Computed values

| compound | space group | system | theory | remark | charge transition level ε(-1/-2) at the dislocation core, relative to the bulk VBM [eV] | charge transition level ε(+1/0) in the bulk, relative to the VBM [eV] | charge transition level ε(0/-1) in the bulk, relative to the VBM [eV] | charge transition level ε(-1/-2) in the bulk, relative to the VBM [eV] |
|---|---|---|---|---|---|---|---|---|
| SiC | F4̄3m | Mg substituting for Si at the C core of the Lomer edge dislocation, Burgers vector 1/2⟨110⟩, line along ⟨110⟩, glide plane (001), core structure: 5/7 ring, one defect per 12.3 Å of line | DFT (r2SCAN) | not checked against measurements; the crystal between the cell's cores is strongly sheared | 0.87 | 0.21 | 0.53 | 1.00 |